First-principles data

Calculations on Ba3SiO5 [I4/mcm] with DFT (r2SCAN) yield a static dielectric constant of 23.
With r2SCAN+U and HSE06, we obtain for hexagonal perovskite RbNiCl3 a highest polar longitudinal frequency of 281 cm-1.
Calculations on NaFeF3 [Cmcm] with r2SCAN+U and HSE06 yield a static dielectric constant of 7.
Calculations on BaMg2Si2 [I4/mmm] with HSE06+SOC yield a undoped carriers of each sign (300 K) of 3.6e+20 per cm³, a undoped carriers of each sign (600 K) of 3.9e+20 per cm³ and a undoped carriers of each sign (900 K) of 4.6e+20 per cm³.
With r2SCAN+SOC, we obtain for hole transport in Tl2Au2P2Se6 [C2/m] (remark: The undoped crystal's own electrons and holes change the coefficient by 10 μV/K or more up to 10¹⁸ per cm³ at 900 K, and the second set's often at heavier doping and lower temperature too. Those values hang on the gap, and on giving electrons and holes the same relaxation time. r2SCAN usually makes a gap too narrow. HSE06 gives these bands a gap of 1.55 eV) a Seebeck coefficient at 300 K (doping 1e+18 per cm³) of 545 μV/K, a Seebeck coefficient at 300 K (doping 1e+19 per cm³) of 351 μV/K, a Seebeck coefficient at 300 K (doping 1e+20 per cm³) of 180 μV/K and a Seebeck coefficient at 300 K (doping 1e+21 per cm³) of 45 μV/K.
Calculations on PbMgF6 [R-3] with DFT (r2SCAN) yield a rms displacement along one axis at 0 K (Pb) of 0.032 Å, a rms displacement along one axis at 0 K (Mg) of 0.052 Å and a rms displacement along one axis at 0 K (F) of 0.067 Å.
Calculations on YRh3O6 [Cmmm] with DFT (r2SCAN) (remark: has imaginary modes; may be too low, without LO-TO splitting) yield a highest phonon frequency of 721 cm-1.
With HSE06+SOC, we obtain for Sr2Sb2O2Se3 [C2/m] a undoped Seebeck coefficient (best conducting, 600 K) of -552 μV/K, a undoped Seebeck coefficient (best conducting, 900 K) of -314 μV/K, a undoped Seebeck coefficient (second, 600 K) of 450 μV/K, a undoped Seebeck coefficient (second, 900 K) of 310 μV/K, a undoped Seebeck coefficient (third, 600 K) of 772 μV/K and a undoped Seebeck coefficient (third, 900 K) of 554 μV/K.